Computed values

Compound, Symmetry, System, Method, Remark, Result, experimental value
copper zinc fluoride (CuZnF3), "Cmcm, #63", at 16 GPa, PBE, -, cell parameter a 3.054 angstrom; lattice parameter b 9.126 angstrom; c 7.268 angstrom; calculated density 6.096 g/cm^3; mean nearest-neighbour (NN) spacing 2.049 angstrom; avg. NN distance at the Cu site (6 neighbors) 2.216 angstrom, -
barium chloride (BaCl2), "P-62m, #189", -, PBEsol, -, cell parameter a 8.020 angstrom; c 4.602 angstrom; calculated density 4.047 g/cm^3; mean nearest-neighbour (NN) spacing 3.124 angstrom; shortest center-to-vertex distance in the Ba coordination polyhedron 3.030 angstrom; distance from Ba to its farthest first-shell neighbor 3.341 angstrom, "a = 8.113, c = 4.675 Å (hexagonal); BaCl2 (Pnma): density 3.9 g/cm³ (298 K)"
barium monoferrite (BaFe2S4), I4/m, +1.6% biaxial strain in the (001) plane, r2SCAN, -, cell parameter a 7.863 angstrom; c 5.324 angstrom; calculated density 3.806 g/cm^3; mean nearest-neighbour (NN) spacing 2.381 angstrom; shortest center-to-vertex distance in the Ba coordination polyhedron 3.341 angstrom; distance from Ba to its farthest first-shell neighbor 4.151 angstrom, "unstrained BaFe2S4 (β, I4/m): a = 7.678, c = 5.292 Å"
Sn2GeS3, "P-3m1, #164", -, PBE, -, cell parameter a 4.037 angstrom; c 9.921 angstrom; calculated density 4.818 g/cm^3; mean nearest-neighbour (NN) spacing 2.836 angstrom, -
Pb2TiSnO6, P4mm, -, rVV10, -, cell parameter a 3.906 angstrom; c 9.489 angstrom; calculated density 7.764 g/cm^3; mean nearest-neighbour (NN) spacing 2.070 angstrom, -
ordered W0.5Mo0.5S2, "R3m, #160", +2% biaxial strain in the (0001) plane, PBE+D3(BJ), -, cell parameter a 3.217 angstrom; c 35.71 angstrom; calculated density 6.351 g/cm^3; mean nearest-neighbour (NN) spacing 2.417 angstrom; shortest center-to-vertex distance in the S coordination polyhedron 2.413 angstrom; distance from S to its farthest first-shell neighbor 2.421 angstrom, -
sodium vanadium phosphide (Na3VP2), "Ibam, #72", -, PBE, -, cell parameter a 6.703 angstrom; lattice parameter b 13.23 angstrom; c 5.892 angstrom, -
Cs3MnO3, P21/c, -, PBE+U, -, cell parameter a 7.378 angstrom; lattice parameter b 12.57 angstrom; c 7.691 angstrom; conventional unit cell angle β 102.3 deg, -
HfSnSe2Te2, -, sheet, PBE, -, cell parameter a 3.870 angstrom; lattice parameter b 7.019 angstrom; mean nearest-neighbour (NN) spacing 2.759 angstrom; out-of-plane distance between the outermost atoms 3.425 angstrom, -
Rb2Te, P63/mmc, -, LDA, -, cell parameter a 5.906 angstrom; c 7.572 angstrom; calculated density 4.334 g/cm^3; mean nearest-neighbour (NN) spacing 3.535 angstrom; shortest center-to-vertex distance in the Te coordination polyhedron 3.410 angstrom; distance from Te to its farthest first-shell neighbor 3.900 angstrom, Rb2Te (phase not stated): density 3.62 g/cm³ (pycnometric)
RuCoSi4, P4/mmm, at 16 GPa, PBE, -, cell parameter a 3.630 angstrom; c 5.867 angstrom; calculated density 5.851 g/cm^3; mean nearest-neighbour (NN) spacing 2.278 angstrom; shortest center-to-vertex distance in the Ru coordination polyhedron 2.423 angstrom; distance from Ru to its farthest first-shell neighbor 2.423 angstrom, -
Cr2P2VO8, "P2_1/c, #14", -, PBE+U, -, cell parameter a 6.405 angstrom; lattice parameter b 4.875 angstrom; c 10.44 angstrom; conventional unit cell angle β 90.20 deg, -
ordered Cd0.5Hg0.5Te, "R3m, #160", -, PBEsol, -, cell parameter a 4.604 angstrom; c 22.50 angstrom; calculated density 6.853 g/cm^3; mean nearest-neighbour (NN) spacing 2.815 angstrom, -
calcium phosphide (Ca2P), "R-3m, #166", -1.5% biaxial strain in the (0001) plane, r2SCAN+D3(BJ), -, cell parameter a 4.134 angstrom; c 20.36 angstrom; calculated density 1.837 g/cm^3; mean nearest-neighbour (NN) spacing 2.803 angstrom; shortest center-to-vertex distance in the P coordination polyhedron 2.803 angstrom; distance from P to its farthest first-shell neighbor 2.803 angstrom, -
hafnium tin selenide (Hf3SnSe8), "P-3m1, #164", -, PBE+D3(BJ), -, cell parameter a 7.536 angstrom; c 6.061 angstrom; calculated density 7.164 g/cm^3; mean nearest-neighbour (NN) spacing 2.680 angstrom; shortest center-to-vertex distance in the Se coordination polyhedron 2.672 angstrom; distance from Se to its farthest first-shell neighbor 2.733 angstrom, -
Hf3Nb2WN6, Cmmm, at 20 GPa, PBEsol, -, cell parameter a 4.343 angstrom; lattice parameter b 13.00 angstrom; c 4.347 angstrom; calculated density 13.39 g/cm^3; mean nearest-neighbour (NN) spacing 2.160 angstrom; shortest center-to-vertex distance in the N coordination polyhedron 2.141 angstrom, -
Pb3F5I, "Cmc2_1, #36", at 4.5 GPa, PBEsol, -, cell parameter a 4.166 angstrom; lattice parameter b 7.226 angstrom; c 21.59 angstrom; calculated density 8.621 g/cm^3; mean nearest-neighbour (NN) spacing 2.498 angstrom, -
Hf5C4N, "R-3m, #166", -, r2SCAN, -, cell parameter a 3.265 angstrom; c 39.89 angstrom; calculated density 12.91 g/cm^3; mean nearest-neighbour (NN) spacing 2.279 angstrom, -
Eu2Ag5Al5, Pmmm, -, PBE+U, -, cell parameter a 4.475 angstrom; lattice parameter b 5.543 angstrom; c 9.928 angstrom, -
1T-HfS2, P-3m1, +2.4% biaxial strain in the (0001) plane, PBE+D3(BJ), -, cell parameter a 3.685 angstrom; c 5.699 angstrom; calculated density 6.012 g/cm^3; mean nearest-neighbour (NN) spacing 2.554 angstrom; shortest center-to-vertex distance in the Hf coordination polyhedron 2.554 angstrom; distance from Hf to its farthest first-shell neighbor 2.554 angstrom, "unstrained HfS2 (hexagonal, P-3m1): a = 3.64 Å, density 6.03 g/cm³ (theoretical density)"
stannite Cu2MnSnS4, -, +1.5% biaxial strain in the (001) plane, PBEsol, -, cell parameter a 5.509 angstrom; c 10.48 angstrom; calculated density 4.478 g/cm^3; mean nearest-neighbour (NN) spacing 2.320 angstrom; shortest center-to-vertex distance in the S coordination polyhedron 2.289 angstrom; distance from S to its farthest first-shell neighbor 2.460 angstrom, "unstrained Cu2MnSnS4 (stannite, I-42m): a = 5.49, c = 10.72 Å (300 K); unstrained Cu2MnSnS4 (tetragonal, I-42m): density 4.32 g/cm³ (X-ray density)"
potassium cobalt palladium fluoride (K2CoPdF6), "P4/mmm, #123", -, PBEsol, "doubtful: a missing or small moment may come from starting with too little spin, or none", cell parameter a 4.116 angstrom; c 8.426 angstrom; avg. NN distance at the Pd site (6 neighbors) 2.134 angstrom, -
VWCN, R3m, -1% uniaxial strain along [0001], r2SCAN, -, cell parameter a 3.036 angstrom; c 14.67 angstrom; calculated density 11.10 g/cm^3; mean nearest-neighbour (NN) spacing 2.066 angstrom; shortest center-to-vertex distance in the W coordination polyhedron 2.135 angstrom; distance from W to its farthest first-shell neighbor 2.171 angstrom, -
yttrium cobalt silicide (Y2Co3Si5), "C2/c, #15", -, PBE, -, cell parameter a 10.76 angstrom; lattice parameter b 11.41 angstrom; c 5.505 angstrom; conventional unit cell angle β 118.7 deg, -
C15 ZrMn2, -, no spin, PBE, -, cell parameter a 6.994 angstrom; calculated density 7.809 g/cm^3; mean nearest-neighbour (NN) spacing 2.615 angstrom, -
LaScSi2O7, "C2, #5", at 16 GPa, PBEsol, -, cell parameter a 6.753 angstrom; lattice parameter b 7.917 angstrom; c 4.625 angstrom; calculated density 4.769 g/cm^3; mean nearest-neighbour (NN) spacing 1.711 angstrom; shortest center-to-vertex distance in the La coordination polyhedron 2.315 angstrom, -
Zr2TiN3, C2/m, -2.4% uniaxial strain along [010], PBE, -, cell parameter a 16.64 angstrom; lattice parameter b 3.102 angstrom; c 5.528 angstrom; calculated density 6.730 g/cm^3; mean nearest-neighbour (NN) spacing 2.207 angstrom; shortest center-to-vertex distance in the N coordination polyhedron 2.153 angstrom, -
ScSr2TaO6, Pmm2, +1% uniaxial strain along [100], PBE, -, cell parameter a 4.108 angstrom; lattice parameter b 8.210 angstrom; c 4.066 angstrom; calculated density 6.021 g/cm^3; mean nearest-neighbour (NN) spacing 2.141 angstrom; shortest center-to-vertex distance in the Ta coordination polyhedron 1.955 angstrom, -
Zr2S3Se, P3m1, -, PBE+D3(BJ), -, cell parameter a 3.658 angstrom; c 11.72 angstrom; calculated density 4.371 g/cm^3; mean nearest-neighbour (NN) spacing 2.574 angstrom, -
Na6CS, "P-6m2, #187", -, PBEsol, -, cell parameter a 4.777 angstrom; c 8.564 angstrom; calculated density 1.786 g/cm^3; mean nearest-neighbour (NN) spacing 2.643 angstrom, -
tungsten chromium oxide (WCrO6), "I4/mmm, #139", at 7.5 GPa, PBEsol, doubtful, cell parameter a 5.153 angstrom; c 14.76 angstrom; calculated density 5.624 g/cm^3; mean nearest-neighbour (NN) spacing 1.769 angstrom; avg. NN distance at the Cr site (6 neighbors) 1.776 angstrom, -
copper zinc hafnium selenide (Cu2ZnHfSe4), "I-4, #82", +1% uniaxial strain along [001], PBEsol, -, cell parameter a 5.599 angstrom; c 11.46 angstrom; calculated density 6.353 g/cm^3; mean nearest-neighbour (NN) spacing 2.422 angstrom; shortest center-to-vertex distance in the Se coordination polyhedron 2.400 angstrom; distance from Se to its farthest first-shell neighbor 2.525 angstrom, -